DFT results

| Compound | Symmetry | Case | Theory | Remark | Result | experiment |
|---|---|---|---|---|---|---|
| Mo2GaC | C2/m, monoclinic | - | DFT-r2SCAN | - | D(E) averaged from about 0.2 eV below to about 0.2 eV above EF 0.541 states/eV per atom; energy relative to the P63/mmc phase 42.15 meV per atom | - |
| C18H14O2Se2 | P-1, triclinic | - | r2SCAN+D4 | doubtful | average electron effective mass 1.19 m_e | - |
| Fe3Co3Mn2 | Fmmm, orthorhombic | - | DFT-HSE06 | - | magnetization M 2.7 μ_B/atom | - |
| Sn8GePb7 | P-4, tetragonal | - | LAK | - | D(E) averaged from about 0.4 eV below to about 0.4 eV above EF 0.155 states/eV per atom | - |
| Ta2CoAl4 | Cm, monoclinic | - | DFT-r2SCAN | - | calculated VBM–CBM gap 0.0 eV | - |
| Ca2Ir2Al | Immm | -0.75% uniaxial strain along [001] | DFT-PBEsol | - | V/N 20 A^3/atom | - |
| Si2C3 | Imma, orthorhombic | biaxial ε∥ = +2.4%, (010) plane | optB88-vdW | - | calculated VBM–CBM gap 0.0 eV | - |
| C18H16Cl2N4Pd | P-1 | - | PBEsol+DMFT | - | calculated VBM–CBM gap 2.0 eV | - |
| Cd2STe | R3m, rhombohedral | R3m ordering, 38% unlike pairs | SevenNet-l3i5 (machine-learned potential) | - | relative energy taking the R3m atomic ordering with 25% unlike-species pairs as zero 1.049 meV per atom | - |
| Co | Pm-3n | - | DFT (LDA) | - | D(E) averaged from about 0.2 eV below to about 0.2 eV above EF 1.240 states/eV per atom; degree of spin polarisation around EF -69.19 %; maximum site-projected spin moment 1.601 μB | Co (phase not stated): ordered moment = 1.71 μB (for Co, net of 3d and 4s parts, neutron diffraction) |
| V2Os | P-3m1, trigonal | - | RPA@r2SCAN | - | ΔHf -0.3 eV atom⁻¹ | - |
| TaTiCoIn | P4mm, tetragonal | - | DFT-PBEsol | - | V/N 16 A^3/atom | - |
| Y5Nb2O12 | C2/m, monoclinic | biaxial ε∥ = -2%, (001) plane | DFT-r2SCAN | - | lattice parameter a 12.10 Å; cell length b 5.745 Å; length of lattice vector c 7.485 Å; mass per unit volume 5.488 g cm⁻³; average nearest-neighbor distance 2.113 Å; minimum first-shell coordination distance d_min of Y 2.257 Å | - |
| InGa6As5Sb2 | Imm2 | - | DFT-r2SCAN | - | V/N 25 A^3/atom | - |
| C6Cl4S4 | P21/c | - | PET-MAD-S 1.6+D3(BJ) (machine-learned potential) | - | polycrystalline shear modulus in the Voigt-Reuss-Hill approximation 3.83 GPa; VRH Young's modulus 10.17 GPa; polycrystalline Poisson's ratio ν (Hill average) 0.327 | - |
| cubic strontium nickelate | - | - | MN15-L | - | D(E) averaged from about 0.2 eV below to about 0.2 eV above EF 0.871 states/eV per atom | - |
| Pt2PdMn3 | P3m1, trigonal | - | DFT-r2SCAN | not the ground state | D(E) averaged from about 0.2 eV below to about 0.2 eV above EF 0.649 states/eV per atom; degree of spin polarisation around EF -44.35 %; polycrystalline shear modulus in the Voigt-Reuss-Hill approximation 46.48 GPa; VRH Young's modulus 124.8 GPa; elastic stiffness coefficient c11 212.6 GPa; elastic stiffness coefficient c12 87.78 GPa | - |
| Ta4RhAl | I422, tetragonal | - | optB86b-vdW | - | D(E) averaged from about 0.2 eV below to about 0.2 eV above EF 0.940 states/eV per atom | - |
| Zr2InC MAX phase | - | - | DFT-HSE06 | - | calculated VBM–CBM gap 0.0 eV | - |
| Mg3Pb4S7 | R-3m, rhombohedral | at 1.5 GPa | DFT-r2SCAN | - | lattice parameter a 3.924 Å; length of lattice vector c 69.66 Å; mass per unit volume 6.038 g cm⁻³; average nearest-neighbor distance 2.786 Å; minimum first-shell coordination distance d_min of S 2.647 Å; longest S bond length in the first coordination shell 2.947 Å | - |
| AlO2 | P-1, triclinic | - | rev-vdW-DF2 | - | bulk modulus 48 GPa | - |
| NaGaS2 | I-42d | - | DFT-PBEsol | - | V/N 22 A^3/atom | - |
| HfPd5Al4 | P4/mmm, tetragonal | - | DFT-r2SCAN | - | V/N 15 A^3/atom | - |
| LaC2 | Fm-3m | - | DFT-PBEsol | - | D(E) averaged from about 0.2 eV below to about 0.2 eV above EF 0.889 states/eV per atom; avg. Fermi velocity vF 5.105 10⁵ m/s | - |